{"formula": "(101) surface of α-cristobalite SiO2 with a single-silanol density of 4.9 nm⁻²", "case": "O atom (in C2H6O3P; bonded to P; accepting 2 H bonds from O) of the adsorbed product of the step O-H* + PO(OMe)3 → O-PO(OMe)2* + MeOH, coverage 0.61 per nm²", "xc": "PBEsol ΔSCF on r²SCAN+rVV10 geometries", "remark": "its lab check passed, but had no case like this; the product may have lower forms", "core-level O 1s binding energy (from the vacuum level of the adsorbate-free surface, calibrated to one measured line) [eV]": 537.51, "core-level O 1s binding-energy shift (relative to the substrate's own line) [eV]": -0.43}
{"formula": "pristine Co(0001)", "case": "O atom (bonded to C) of intact adsorbed CO, coverage 1.19 per nm²", "xc": "r²SCAN ΔSCF on r²SCAN+rVV10 geometries", "core-level O 1s binding energy (from the Fermi level, calibrated to one measured line) [eV]": 530.74}
{"formula": "bare (-111) surface of monoclinic HfO2", "case": "surface O atom (bonded to 2 Hf, and to Si of the adsorbate; 0.1 Å above the adsorbate-free surface's top heavy atom; one of 2 alike) beside the adsorbed product of the step SiCl3* → SiCl2* + Cl* (earlier: Si2Cl6 dissociates at its bond to SiCl3; SiCl3 = trichlorosilyl), coverage 0.76 per nm²", "xc": "PBEsol ΔSCF on r²SCAN+rVV10 geometries", "remark": "its lab check passed, but had no case like this; the product may have lower forms", "core-level O 1s binding energy (from the vacuum level of the adsorbate-free surface, calibrated to one measured line) [eV]": 536.85, "core-level O 1s binding-energy shift (relative to the substrate's own line) [eV]": 1.19}
{"formula": "bare (-111) surface of monoclinic ZrO2", "case": "O atom (bonded to 2 O, and to Zr of the surface) of intact adsorbed O3, coverage 0.75 per nm²", "xc": "HSE06 ΔSCF on r²SCAN+rVV10 geometries", "remark": "its lab check passed, but had no case like this; less sure, as electrons probably drifted into a level that the hole pulls down", "core-level O 1s binding energy (from the vacuum level of the adsorbate-free surface, calibrated to one measured line) [eV]": 540.21, "core-level O 1s binding-energy shift (relative to the substrate's own line) [eV]": 5.03}